Simulation summary

Q: What does r²SCAN+rVV10 give for the cesium cerium protactinium selenide Cs₃Ce₃PaSe₈ (R-3m)?
A: The me* in the ab plane is 35 m_0 and the c-axis electron effective mass is 39 m_0.

Task: estimate the r²SCAN+rVV10 result for the niobium rhodium selenide Nb₂RhSe₆ (C2/m).
Answer: real permittivity ε′ at 633 nm 9.7 and imaginary part of the dielectric constant at a wavelength of 633 nm 11

Task: estimate the r²SCAN+rVV10 result for the rubidium tungsten sulfide Rb₂WS₄ (Pnma).
Answer: bulk-to-shear modulus ratio 1.77, longitudinal wave velocity 2.93 km s⁻¹, transverse acoustic velocity 1.66 km s⁻¹, Debye-averaged speed of sound 1.85 km s⁻¹, θD 178 K and minimum phonon thermal conductivity 0.36 W m-1 K-1

Q: What does DFT (r2SCAN) give for V₆W₅Ru intermetallic (Immm)?
A: The interband contribution to ε2 at 3 eV is 23 and the interband contribution to ε2 at 5 eV is 18.